AuGaSn [F-43m] by WC => enthalpy of formation -0.11 eV atom⁻¹
IrNi2Ge4 [R-3m, rhombohedral] by RPA@r²SCAN => enthalpy of formation -0.17 eV atom⁻¹
VZr2S3Se3 [P3m1, trigonal] by DFT-PBEsol (remark: doubtful: it includes the strain energy of another functional's geometry) => enthalpy of formation -1.24 eV atom⁻¹
Ru3Ir [Pmm2, orthorhombic] by DFT-r2SCAN => enthalpy of formation -0.05 eV atom⁻¹
Ba2Ag2AsP [P-6m2] by PET-MAD-S 1.6 (machine-learned potential) => enthalpy of formation -0.93 eV atom⁻¹
Zn3S2Te [P6_3mc, hexagonal] by DFT-r2SCAN => enthalpy of formation -0.78 eV atom⁻¹
Ge4Si3C [Pm] by DFT-HSE06 => enthalpy of formation 0.33 eV atom⁻¹
LaYO2 [R-3m] by MACE-MPA-0 (machine-learned potential) => enthalpy of formation -3.01 eV atom⁻¹
Ba2Au2Ag2Sn3Ge [C2] by DFT-r2SCAN => enthalpy of formation -0.51 eV atom⁻¹
Ga3AlP2As2 [Cmm2, orthorhombic] by DFT (LDA) => enthalpy of formation -0.39 eV atom⁻¹
Rb3LuBr6 [R-3, rhombohedral] by LAK (remark: doubtful: it includes the strain energy of another functional's geometry) => enthalpy of formation -2.20 eV atom⁻¹
RhCo2Sn [P4/mmm, tetragonal] by DFT-r2SCAN => enthalpy of formation -0.02 eV atom⁻¹
YCoZnAl2 [I4mm, tetragonal] by MACE-MPA-0 (machine-learned potential) (remark: doubtful: it relaxed to a cell whose proportions differ from the given one's by over 8%) => enthalpy of formation -0.42 eV atom⁻¹
KTl3Br4 [Pm-3m, cubic] by PET-OMAD-S (machine-learned potential) => enthalpy of formation -1.12 eV atom⁻¹
Nb6Mo4CoRu [I4/mmm, tetragonal] by DFT-PBEsol => enthalpy of formation -0.12 eV atom⁻¹
ScMnGe [P-62m, hexagonal] by optB88-vdW (remark: doubtful: it includes the strain energy of another functional's geometry) => enthalpy of formation -0.51 eV atom⁻¹
Hg3ZnSe2Te2 [R3m, rhombohedral] by DFT-PBEsol => enthalpy of formation -0.22 eV atom⁻¹
SrY2Al9 [R-3m, rhombohedral] by DFT-HSE06 (remark: doubtful: it includes the strain energy of another functional's geometry) => enthalpy of formation -0.37 eV atom⁻¹
MoCu4 [R-3m, rhombohedral] by MACE-MPA-0 (machine-learned potential) => enthalpy of formation 0.16 eV atom⁻¹
Mo3Ni [Pm-3n] by SOGGA => enthalpy of formation 0.03 eV atom⁻¹
orthorhombic SnSe [Pnma, orthorhombic] by PET-OMAD-S (machine-learned potential) (remark: doubtful: it includes the strain energy of another functional's geometry) => enthalpy of formation -0.44 eV atom⁻¹; vs expt.: formation enthalpy = -91 kJ/mol
LaNi2BiC [Cmcm, orthorhombic] by rSCAN (remark: doubtful: it includes the strain energy of another functional's geometry) => enthalpy of formation -0.24 eV atom⁻¹
TaNbTi [Imma, orthorhombic] by DFT-PBEsol => enthalpy of formation 0.13 eV atom⁻¹
VIr5 [P4/mmm, tetragonal] by r²SCAN+rVV10 (remark: doubtful: it includes the strain energy of another functional's geometry) => enthalpy of formation -0.20 eV atom⁻¹
HfSe2 [Pca2_1, orthorhombic] by TPSS (remark: doubtful: it includes the strain energy of another functional's geometry) => enthalpy of formation -1.22 eV atom⁻¹
ordered Sn0.4Si0.1Ge0.5 [R3m, rhombohedral] by DFT-r2SCAN => enthalpy of formation 0.10 eV atom⁻¹
SrLuO4 [Cm, monoclinic] by MACE-MPA-0 (machine-learned potential) => enthalpy of formation -2.54 eV atom⁻¹
InGa5P5As [P3m1] by PET-OMat-S+D3(BJ) (machine-learned potential) => enthalpy of formation -0.33 eV atom⁻¹
ScCo3Al2 [P4/mmm] by SevenNet-0 (machine-learned potential) => enthalpy of formation -0.50 eV atom⁻¹
Ba4ZnCuO6 [C2/m, monoclinic] by DFT-PBEsol => enthalpy of formation -2.11 eV atom⁻¹
NbRuMo4 [Cmm2, orthorhombic] by PET-OMAD-S (machine-learned potential) => enthalpy of formation 0.06 eV atom⁻¹
GeNi3Si2 [P4mm, tetragonal] by MS2 => enthalpy of formation -0.14 eV atom⁻¹